DFT results

amorphous Zr59Hf41 oxynitride with 5% N | r²SCAN (remark: a learned potential made the glass) | ε(0) 22.445
a-B2O3–GeO2 (39.9 mol% B2O3, 60.1 mol% GeO2) | r²SCAN (remark: a learned potential made the glass) | ε(0) 4.542
a-HfO2–Ta2O5–La2O3–Sc2O3 (77.3 mol% HfO2, 9.8 mol% Ta2O5, 8.6 mol% La2O3, 4.3 mol% Sc2O3) | r²SCAN (remark: a learned potential made the glass) | ε(0) 21.121
a-HfO2–TiO2–Nb2O5 (70.5 mol% HfO2, 24.2 mol% TiO2, 5.3 mol% Nb2O5) | r²SCAN (remark: a learned potential made the glass) | ε(0) 21.116
a-SiO2–BaO (70 mol% SiO2, 30 mol% BaO) | r²SCAN (remark: a learned potential made the glass) | ε(0) 7.484
amorphous Ti62Si20Zn18 oxide | r²SCAN (remark: a learned potential made the glass) | ε(0) 19.752
a-Ta2O5–Y2O3–HfO2 (55.2 mol% Ta2O5, 35.2 mol% Y2O3, 9.5 mol% HfO2) | r²SCAN (remark: a learned potential made the glass) | ε(0) 17.585
a-ZnO-SnO2-In2O3 (molar ratio 64.5:26.2:9.3) | r²SCAN (remark: a learned potential made the glass) | ε(0) 14.182